[HSE06] AgMnPt₂ (P4/mmm), neutral Ag on the Mn site (AgMn), 32-atom supercell, elemental reference states (remark: doubtful: it includes the strain energy of another functional's geometry): defect formation energy = 1.94 eV
[mBEEF] CuF₆Sb (P3̄1c), Cu-site Zn (ZnCu), on 1 of 6 sublattice sites (remark: doubtful: it includes the strain energy of another functional's geometry): substitutional energy = -1.27 eV
[rev-vdW-DF2] CuIr₂Ta (I4/mmm), (1 0 0) face, 4.0 Å slab (remark: doubtful: it includes the strain energy of another functional's geometry): specific surface energy = 3.03 J m⁻²
[PBEsol] CdHg4Se3Te2 (Cm), neutral Te-on-Se antisite (site 2 of 3), 30-atom cell, from the pure elements: defect formation energy = 0.14 eV
[LDA] MgO₆Ti₃ (R3̄), (112̄0) face, 7.7 Å slab: EA = 4.19 eV
[r²SCAN+SOC] La₃N₂S (P3̄m1), neutral S vacancy (VS), 24 atoms/cell: average DOS within approximately ±0.4 eV of the Fermi level = 0.377 states/eV per atom
[PBEsol] Al₃As₃In₂P₂ (C2): hole conductivity effective mass (directional harmonic mean) = 0.214 m_e, Hill-averaged shear modulus GH = 36.22 GPa, VRH-averaged elastic modulus E = 92.80 GPa, isotropic Poisson ratio (VRH) = 0.281, Vickers hardness predicted by an empirical model = 5.469 GPa
[AM05] PtIn5 (Fmmm): average DOS within approximately ±0.4 eV of the Fermi level = 0.250 states/eV per atom